DFT results

crystal & space group & case & theory & remark & average electron effective mass [m₀] & experiment \\
\hline
LaAu$_{2}$ScO$_{4}$ & #12 & - & r²SCAN & - & 0.43 & - \\
WO$_{3}$ & #113 & - & HSE06 & doubtful & 0.37 & WO3 (P21/c): electron mass 0.9 m_e (298 K, approximate value) \\
H$_{8}$TiAs$_{2}$F$_{6}$ & #164 & - & HSE06+D3 & doubtful & 4.72 & - \\
Li$_{6}$PO$_{5}$I & #216 & +3% (001) biaxial strain & LDA & - & 0.52 & - \\